First-principles data

GdCo9Si2 in I41/amd, Ni substituting for Co (12-fold site), 1 in 18 / PBEsol / lattice constant a: 9.535 Å / lattice constant c: 6.190 Å / mean distance from the doped site to its 12 nearest neighbours: 2.559 Å / change in volume per atom: 0.023 %
cubic TiTaW2 in F-43m / r²SCAN+SOC / volume: 16 Å³ per atom
monoclinic MgZn5STe4Se in Pm / HSE06 / mean distance from Se to its 4 nearest neighbours: 2.517 Å / mean distance from Te to its 4 nearest neighbours: 2.662 Å
orthorhombic Y5Co2Cu in Fmmm, neutral boron interstitial (B_i), 32-atom supercell, referenced to the pure elements / PBEsol (remark: doubtful: it relaxed to a cell whose proportions differ from the given one's by over 8%) / defect formation energy: 0.2 eV
tetragonal Fe3Pt in I4/mmm / MACE-MPA-0 (machine-learned potential) (remark: doubtful: it relaxed to a cell whose proportions differ from the given one's by over 8%; without LO-TO splitting) / top optical phonon: 228 cm⁻¹
MgAg2SiS4 in I-42m, (100) surface, 8.2 Å film / HSEsol / theoretical smallest direct gap: 1.660 eV
tetragonal Sc5Ru4Pt in P4/mmm, (101)-oriented surface, 6.2 Å slab / PBEsol / surface energy: 2.4 J/m²
CuCd6InO8 in P-42m, Zn substituting for Cd (site 3 of 3), 1 in 12 / r²SCAN+D4 / substitution energy: -1.0 eV
monoclinic In3Ga2Te5 in C2/m / MACE-MPA-0 (machine-learned potential) / energy of formation: -0.3 eV per atom
tetragonal TiNbMoGa in P4mm, lead on the gallium site (Pb_Ga), on 1 of 8 sublattice sites / r2SCAN / substitution energy: 1.6 eV
tetragonal Au3Ag in I4/mmm, (100)-oriented surface, 4.1 Å slab / HSE06 (remark: doubtful) / work function: 4.9 eV
triclinic Ta12MoW5 in P-1, pair in the far arrangement / OFR2 (remark: doubtful: it includes the strain energy of another functional's geometry) / interaction energy of the pair (negative for attraction): -0.004 eV
hexagonal Ti4AlGeC2 in P-6m2, arsenic on the germanium site (As_Ge), on 1 of 4 sublattice sites / LDA / density of states within about 0.4 eV of the Fermi level: 0.417 states/eV per atom
triclinic Ga3AlAsSb3 in P1 / r2SCAN / lattice constant a: 4.268 Å / lattice constant b: 7.381 Å / lattice constant c: 7.391 Å
tetragonal RhAgAuZn3 in I4/mmm / PET-OMAD-S (machine-learned potential) / shear modulus (Hill average): 41.07 GPa / Young's modulus (Hill average): 111.8 GPa / highest zone-centre vibration of the computed cell: 237.9 cm⁻¹ / energy of mixing from RhAu2Zn3 and RhAg2Zn3 in the P4/mmm structure: -14.27 meV/atom / Poisson's ratio (Hill average): 0.361 / longitudinal speed of sound in a polycrystal: 4.040 km/s
trigonal BaZrNb2O8 in P-3m1 / HLE16 / mean electronic relative permittivity: 3.349 / long-wavelength refractive index (mean over directions): 1.830 / birefringence (extraordinary less ordinary index): -0.078
MgLa2Zn3Al4 in P-4m2, neutral Mg-on-La antisite, 30-atom cell / r2SCAN / density of states within about 0.4 eV of the Fermi level: 0.334 states/eV per atom
Janus SnSSe in P3m1, atomically thin sheet, 2L / rev-vdW-DF2 / hole mass (harmonic mean over directions): 0.403 m_e
triclinic Hf4Zr3C2N5 in P1, neutral hafnium-site vacancy (V_Hf) (site 1 of 4), 42-atom supercell / HSEsol / density of states within about 0.4 eV of the Fermi level: 0.181 states/eV per atom
tetragonal VPt2Pd in P4/mmm / PBEsol+DMFT / largest lasting moment of a d shell in the paramagnet: 1.315 μB / largest instantaneous moment of a d shell: 2.204 μB
trigonal CrSeBr in P3m1 / LDA / bulk modulus: 34 GPa
tetragonal Ta2Pd9Zn in P4/mmm, neutral palladium-on-tantalum antisite (Pd_Ta), 24-atom supercell / BEEF-vdW / density of states within about 0.4 eV of the Fermi level: 0.627 states/eV per atom
tetragonal MoNiAu2 in P4mm, (110)-oriented surface, 7.8 Å slab / r2SCAN / surface energy: 1.6 J/m²
trigonal Rh3NiAl6 in P3m1, (11-20)-oriented surface, 4.1 Å slab / WC (remark: doubtful: it includes the strain energy of another functional's geometry) / surface energy: 1.9 J/m²
monoclinic Cr2Rh3Pt4 in C2/m, (100)-oriented surface, 8.1 Å slab / PBEsol (remark: not the ground state) / net moment: 0.4 μB per atom
monoclinic Ni2PtF8 in C2/m / r2SCAN (remark: not the ground state; doubtful) / hole mass (harmonic mean over directions): 7.027 m_e
cubic SiN2 in Pa-3, (001)-oriented surface, 11.1 Å slab / r2SCAN / surface energy: 2.5 J/m²
triclinic Sr9LaPd4In2 in P1, intermediate defect pair / PBEsol / density of states within about 0.4 eV of the Fermi level: 0.653 states/eV per atom / interaction energy of the pair (negative for attraction): 0.035 eV
monoclinic Hf5Zr3N4 in Cm / r²SCAN+SOC (remark: doubtful: it includes the strain energy of another functional's geometry) / energy of formation: -1.4 eV per atom
Ba2LuBiO6 in R-3, Zr substituting for Bi, 1 in 4 / r2SCAN / lattice constant a: 6.040 Å / lattice constant c: 14.72 Å / mean distance from the doped site to its 6 nearest neighbours: 2.096 Å / change in volume per atom: -0.461 %
rhombohedral MgCd2ZnS4 in R3m, neutral cadmium-site vacancy (V_Cd) (site 1 of 2), 32-atom supercell, referenced to the pure elements / PET-OMat-S (machine-learned potential) / defect formation energy: 3.7 eV
monoclinic HgGeSe in P21/m, (010)-oriented surface, 4.0 Å slab / HISS+SOC / theoretical band gap: 1.6 eV